## polar Pca2_1 Hf$_{0.5}$Zr$_{0.5}$O$_2$(001) slab between the (110) faces of two tungsten electrodes shorted together, 8-cation-layer monodomain film, cation-ordered, biaxially strained by +2%, sharp interfaces, bcc W electrodes strained to the film lattice, P referenced to cubic fluorite
PBEsol on r2SCAN+rVV10 geometries results
remark: the same calculation in HSE06 missed its lab check
electron injection barrier at the electrode to which the polarization points: 1.78 eV

## otherwise H-covered Si(110), reaction Cl* + H* → HCl(g) (recombinative desorption) at two top atoms that face each other across a trough (Si-Cl and Si-H), 1.25 nm² cell
transition-state theory on RPBE//r2SCAN+rVV10 results
remark: r2SCAN+rVV10 missed its lab check on barriers
base-10 logarithm of the barrier-crossing rate constant in s⁻¹ at 400 °C: -5.6
base-10 logarithm of the barrier-crossing rate constant in s⁻¹ at 600 °C: -1.1
base-10 logarithm of the barrier-crossing rate constant in s⁻¹ at 800 °C: 1.8
base-10 logarithm of the barrier-crossing rate constant in s⁻¹ at 1000 °C: 3.7

## gas-phase dissociative electron attachment e⁻ + Ge(NH2)(dmamp) → Ge(dmamp)⁻ (rearranged) + NH2, dmamp: 1-dimethylamino-2-methyl-2-propoxo
PBE0-D3(BJ)//ωB97X-D3(BJ) results
remark: not checked against measurements
reaction threshold energy from thermochemistry at 0 K: 3.20 eV

## Si$_3$H$_8$* → SiH$_3$SiH$_2$SiH$_2$* + H* on Co/Si-terminated CoSi(100) with 1.3 iPr-amd per nm², 1.56 nm² cell, iPr-amd: N,N'-diisopropylacetamidinate
harmonic transition-state theory on optB88-vdW//rev-vdW-DF2 results
remark: the same calculation in rev-vdW-DF2 missed its lab check on clean surfaces' barriers; no saddle, as the path falls straight to the products
log10(k$_{rev}$/s⁻¹) at 300 °C, per site at unit coverages: 11.9
base-10 logarithm of the reaction probability per incident gas molecule at 300 °C, if not blocked by the layer: 0.0

## transition state of the gas-phase protolysis Pt(CH3)3Cp + PH3 → Pt(CH3)2(PH2)Cp + CH4, on the S = 0 spin surface
ωB97X-D3(BJ) results
magnitude of the imaginary vibrational frequency: 1014 cm-1
additional inter-reactant Pt–H bond distance: 1.67 angstrom
Mayer bond order of the additional Pt–H bond between the two reactants: 0.31
total Hirshfeld charge of the reactant 1 fragment: 0.08 e

## a 4-atom Ta cluster on Rh(111), lowest flat-lying form
DFT (PBEsol) results
minimum intra-cluster Ta-Ta bond length: 2.71 angstrom
distance to the nearest surface Rh atom: 2.32 angstrom
net Bader charge of the cluster: 3.17 e
Hirshfeld-partitioned net spin moment on the supported cluster: 0.0 Bohr magnetons
adhesion energy of the cluster to the support, without cluster relaxation energy (positive = attractive): 22.80 eV

## HfO$_2$/Ge(001) interface with a nearby oxygen vacancy, 0.2 Å into the amorphous HfO2 from interface 2, the lower (001) face of Ge against HfO2, at a site bonded to 2 Ge + 1 Hf
DFT (r2SCAN) results
remark: one site in one model; one charge is only metastable; includes a wider rearrangement of the stack; the carrier is trapped on other atoms nearby; the same calculation in HSE06 missed its lab check
thermodynamic transition level ε(+1/0) relative to the Ge valence band maximum: -0.79 eV

## a-SiO$_2$ terminated by OH at an areal density of 4.1 nm⁻², band of the rock of CH3 bonded to N (mixed with the antisymmetric deformation of CH3 bonded to N; Si-N stretch of N bonded to two C and Si; the highest in wavenumber of 4 such; one mode per cell) at the reacting site after the step O-H* + SiMe2(NMe2)2 → O-SiMe(NMe2)2* + CH4, lateral cell size 1.5 nm²
r2SCAN+rVV10 results
remark: one small patch, and a learned potential made the glass; the product may have lower forms
relative contribution of the named vibration to the band: 48 %

## free-standing ZrO$_2$ slab (parent phase: tetragonal P42/nmc, orientation: (101), cation layers: 6), indexed to lattice parameters 3.6, 3.6 and 5.2 Å, clean slab, each 45 Å² surface cell containing 1 O vacancy and 1 Zn on outermost-layer Zr sites
r2SCAN+rVV10 results
remark: this method missed its lab check; the doped film is only metastable; the doped film is only metastable with the dopants in the middle; includes a rearrangement of a face with the dopants in the middle
segregation energy relative to the film midplane, with E$_{seg}$ < 0 meaning segregation is favourable: -1.338 eV per Zn

## CdI2-type HfS$_2$, interstitial iron atom
hybrid DFT (HSE06) results
distance between Fe and its nearest neighbor S in the +2 charge state: 2.52 angstrom
distance between Fe and its nearest neighbor S in the +1 charge state: 2.52 angstrom
distance between Fe and its nearest neighbor S in the 0 charge state: 2.27 angstrom

## gaseous BaF2, name: barium difluoride
binary-encounter-Bethe (BEB) theory on G0W0 levels//ωB97X-D3(BJ) results
remark: not checked against measurements; too low, as an outer core shell is left out
total electron-impact ionization cross section at 12 eV: 0.117 Å²
total electron-impact ionization cross section at 15 eV: 1.05 Å²
total electron-impact ionization cross section at 20 eV: 2.42 Å²
total electron-impact ionization cross section at 30 eV: 4.18 Å²
total electron-impact ionization cross section at 50 eV: 5.78 Å²
total electron-impact ionization cross section at 70 eV: 6.30 Å²

## amorphous ternary oxide containing indium and zinc in a mole ratio of 1 to 1, O atom (bonded to 1 In and 3 Zn; 3.04 Å from the defect) at an O vacancy holding one H (charge -1; as H on metal; the missing O was bonded to 1 In and 3 Zn; nearest metals Zn at 2.2 Å, Zn at 2.2 Å, Zn at 2.2 Å, In at 2.3 Å and Zn at 2.7 Å)
HSE06 on r2SCAN geometries results
remark: such values missed their lab check; a learned potential made the glass; it may ionize in a larger cell; metals trap two of the electrons, and in HSE06 such forms are almost never as stable as charge +1
¹⁷O NMR quadrupolar coupling parameter C_Q: -2.02 MHz

## gas-phase ligand exchange between IrCl3 and SiH(CH3)3 to form IrHCl2 and SiCl(CH3)3
r2SCAN-D4//ωB97X-D3(BJ) results
remark: not checked against measurements; strong spin-orbit coupling is left out
enthalpy of the activated complex at 298 K relative to the separated-reactant asymptote (triplet route, elementary step 2 of 2): -97.4 kJ/mol

## Ta2AlC (P63/mmc), Nb on Ta's site
RPBE on r2SCAN geometries results
remark: not checked against measurements
Nb impurity formation energy, referenced to bulk Nb and bulk Ta: -0.05 eV

## interstitial H near the interface of SiO2 on the polar faces of Al0.25Ga0.75N, 2.6 Å into the Al0.25Ga0.75N from interface 2, the N face, (000-1), of Al0.25Ga0.75N against SiO2, bonded to 1 N at charge +1, bonded to 3 Al at charge -1
TASK results
remark: one site in one model; shallow levels aren't counted; its depth differs with its charge
most stable defect charge state with the Fermi energy at the valence-band maximum of Al$_{0.25}$Ga$_{0.75}$N: 1 e
stable defect charge state at E$_F$ = E$_C$ of Al$_{0.25}$Ga$_{0.75}$N: -1 e

## amorphous oxide with a metal composition of In:Ga:Zn = 3:1:1, O atom (bonded to 2 In, 1 Ga and 1 Zn at 1.92 to 2.21 Å), undefected host, quenched structure no. 6
r2SCAN with semicore states results
remark: such values missed their lab check; a learned potential made the glass
¹⁷O NMR quadrupolar coupling parameter C_Q: 1.77 MHz

## GeH$_2$(SiH$_3$)-H + NH$_2$O⁻ (aqueous Ge-H cleavage, SiGe cluster model), 3 additional explicit water molecules, 1 M etchant, associative mechanism
ωB97M-V/SMD//B3LYP-D4 results
remark: this method missed its lab check
ΔG(separated reactants → reactant complex) at 25 °C: 29.2 kJ/mol
ΔG of the adduct intermediate with respect to the separate reactants at 25 °C: 79.2 kJ/mol
ΔG‡ of TS2 (Ge–H scission with H transfer, 25 °C) measured from the separated reactants: 122.8 kJ/mol
Gibbs free energy of the product complex relative to the separated reactants at 25 °C: 21.6 kJ/mol

## ZrSiO4 (I41/amd), interstitial Ca, in the lowest form on its migration path
DFT (r2SCAN) results
remark: not checked against measurements
lowest principal value of the elastic dipole tensor for q = +2, E$_F$ = E$_{VBM}$ (positive = expansive): 9.4 eV
middle eigenvalue of the elastic dipole tensor, charge state +2, E$_F$ at the valence band maximum (positive for lattice expansion): 24.4 eV
most positive principal value of the elastic dipole tensor for charge state +2, Fermi level pinned at the VBM (positive for an expansive defect): 30.2 eV

## cubic CdS (F-43m, No. 216), lead on the cadmium site
DFT (r2SCAN) results
lead Bader net charge at a total defect charge of +2: 1.28 e
lead Bader net charge at a total defect charge of +1: 1.12 e
lead Bader net charge at a total defect charge of 0: 1.03 e

## Bi transport along the coincidence interface of Cu(111) with Ru(0001), 13:12 coincidence cell, rotation angle 16.1°, Ru strained by -2.7% and -2.7%
DFT (PBEsol) results
remark: the same calculation in r2SCAN missed its lab check; an idealized interface
substitutional Bi energy relative to the most stable Bi site there: 0.00 eV
E(Bi_Cu + V_Cu pair) − E(most stable Bi state there): 0.24 eV

## SZn (F-43m, No. 216), Ag_i at the S-terminated core of the 30° Shockley partial, Burgers vector 1/6⟨112⟩, line along ⟨110⟩, glide plane (111), core structure: glide set, unreconstructed, one defect per 15.2 Å of line
dielectric-dependent r2SCAN hybrid on r2SCAN geometries results
remark: the same calculation in r2SCAN missed its lab check in Si; includes the potential of a charged line, which depends on the cell
binding energy to the dislocation in charge state +1 (positive = attractive): 2.22 eV

## Si$_3$N$_4$/Si(111), N atom (bonded to 1 H at 1.02 Å and 2 Si at 1.71 to 1.76 Å; 2.9 Å from the defect's centre; 5.6 Å into the amorphous Si3N4 from the other interface) at an N vacancy (charge +1; 3.6 Å into the amorphous Si3N4 from the interface) in a stack
r2SCAN ΔSCF on HSE06 geometries results
remark: atoms' shifts narrowly missed their lab check; one small model of the interface; atoms move off their sites
N 1s binding energy shift relative to the average inside the defect-free amorphous Si$_3$N$_4$: 1.71 eV

## wurtzite AlN (P63mc), O on N's site next to Zr on Al's site, charge 0, spin 1, about Cs symmetry, nucleus: Zr with 4 N at 2.10 to 2.69 Å and 1 O at 2.21 Å, part of the defect and with the most spin
hybrid DFT (HSE06) results
remark: not checked against measurements; the ground state is unsure
⁹¹Zr nuclear quadrupole coupling constant (NQCC): -11.7 MHz
quadrupolar asymmetry parameter η$_Q$: 0.08

## tungsten (110) surface with a half-monolayer (2×1) oxygen overlayer in threefold hollow sites, after adsorption of 10.6 chlorine atoms per square nanometer, removal of one surface atom as WOCl4(g), lateral cell area of 1.13 nm²
RPBE//r2SCAN+rVV10 results
remark: not checked against measurements; a rebuilt layer, which a real surface needn't reach; an upper bound
lowest removal energy found among the sites, with any ligands supplied by the surface: 1.20 eV

## 4H-SiC (P63mc), vacancy of C next to interstitial H, on the quasi-cubic site of C, net spin 1 μB at charge 0 and 0 μB at charge -1
DD-r2SCAN results
ε(0/−) − E$_v$: 2.82 eV
E$_c$ − ε(0/−): 0.68 eV

## CH$_3$CO* dissociation to CH$_2$CO* + H* on the RuAl(110) surface exposing both Al and Ru
harmonic transition-state theory on rev-vdW-DF2 results
remark: this method missed its lab check on barriers
200 °C forward rate constant, log10(k/s⁻¹): 8.6
300 °C forward rate constant, log10(k/s⁻¹): 9.4
400 °C forward rate constant, log10(k/s⁻¹): 9.9
log10(k$_{rev}$/s⁻¹) at 300 °C, per site at unit coverages: 8.7

## a shorted capacitor of tetragonal (P4mm) KNbO3 (001) between SrO-ended SrMoO3(001) electrodes, 17 cation planes thick, ending in NbO2, cubic perovskite SrMoO3 strained to fit the film, started as one domain, polarity named as it started
TASK on r2SCAN+rVV10 geometries results
remark: not checked against measurements; the film split into two opposed domains, so its polarization and field are only means; sensitive to the k-mesh; carriers spilled into the film in r2SCAN+rVV10, so barriers and fields reflect a pinned band edge, not the interface; rough, as the potential in the film isn't linear
through-thickness electric field in the film (positive along P, negative against it): 0.0 MV/cm

## zinc blende BN, titanium on the boron site, charge 0, spin 1/2, about D2d symmetry, nucleus: Ti with 4 N at 1.85 Å, part of the defect and with the most spin
hybrid DFT (HSE06) results
remark: transition-metal guests' couplings missed their lab check; much of the isotropic part may be the PAW potential's error; the orbital term is left out, and may be large
isotropic HFCC of titanium-47: 33.2 MHz

## transition state of the gas-phase protolysis Ti(CH3)2Cp2 + CH3OH → Ti(CH3O)(CH3)2Cp + CpH, on the S = 0 spin surface
ωB97X-D3(BJ) results
length of the forming H–C bond: 1.39 angstrom
Mayer bond order of the incipient H···C bond: 0.50

## Ge$_4$SSe$_3$ (P-1, No. 2), scandium on the germanium site, ordered alloy, Wyckoff position 2i with 1 S and 2 Se neighbors at an average distance of 2.53 Å
r2SCAN+rVV10 results
scandium Bader net charge at a total defect charge of +1: 1.79 e

## amorphous In-Ga oxide (In:Ga = 1:2), O atom (bonded to 1 In and 2 Ga; 3.88 Å from the defect) at an O vacancy (charge +2; the missing O was bonded to 1 In and 2 Ga; nearest metals Ga at 1.8 Å, In at 2.1 Å, Ga at 2.6 Å, Ga at 3.2 Å and In at 3.3 Å)
HSE06 on r2SCAN geometries results
remark: such values missed their lab check; a learned potential made the glass; includes a lasting rearrangement of the glass
¹⁷O NMR quadrupolar coupling parameter C_Q: 6.63 MHz

## amorphous ternary oxide containing indium and gallium in a mole ratio of 1 to 5, O atom (neighbours Ga at 1.83 Å (which has 4 O), Ga at 1.95 Å (5 O), In at 2.07 Å (4 O); 2.74 Å from the defect) at an O vacancy (charge +2; the missing O was bonded to 1 In and 2 Ga; nearest metals Ga at 2.2 Å, Ga at 2.4 Å, Ga at 2.8 Å, Ga at 2.8 Å and In at 2.9 Å)
DFT (r2SCAN) results
remark: not checked against measurements; a learned potential made the glass; without the cell's charged background, about 0.2 eV higher per unit of positive charge; with the core hole its sign may differ
initial-state O 1s core-level shift (CLS) from the mean O binding energy in the defect-free film: 0.48 eV
initial-state chemical shift of the O 1s XPS binding energy from the same atom's defect-free value: 0.83 eV